First-principles data

MgTeCl₆ (R3) by r2SCAN+rVV10 with independent particles and G0W0's gap, at long wavelengths -> Δn(ω→0) in the IPA 0.044, independent-particle refractive index in the long-wavelength limit 1.99
RaBaPb (Pnma) by hybrid DFT (HSE06) -> net magnetization 0.00 Bohr magnetons per atom
TcSeS (F-43m) by DFT (r2SCAN) -> electron effective mass 0.42 mₑ
ScZr₂C₂N (I4/mmm) by the learned potential PET-MAD, at its own relaxed structure and not DFT's -> V0 (MLIP-relaxed structure) 12.60 A^3/atom, MLIP formation energy (MLIP-relaxed structures) -1.359 eV per atom, ML-potential decomposition energy (negative if stable, all structures relaxed with the same potential) 45 meV/atom